[PET-OMat-S+D3(BJ) (machine-learned potential)] HfZr3S3Se5 (Cm): bulk modulus B = 40 GPa
[SevenNet-0 (machine-learned potential)] NbMoB2 (Amm2, orthorhombic): bulk modulus B = 272 GPa
[SevenNet-l3i5 (machine-learned potential)] Cd2Hg2SeTe3 (P3m1): bulk modulus B = 35 GPa
[PET-OMat-S (machine-learned potential)] Hg3S2Te (Cc, monoclinic), P1 ordering: bulk modulus B = 42 GPa
[PET-OMat-S (machine-learned potential)] MnCoCl3I (P1, triclinic) (remark: not the ground state): bulk modulus B = 5 GPa
[DFT (PBEsol)] AuSn (Pm-3m): bulk modulus B = 92 GPa
[DFT (PBEsol)] CoAg3 (Pm-3m, cubic): bulk modulus B = 130 GPa
[MACE-MPA-0 (machine-learned potential)] VMnFeAl (F-43m): bulk modulus B = 188 GPa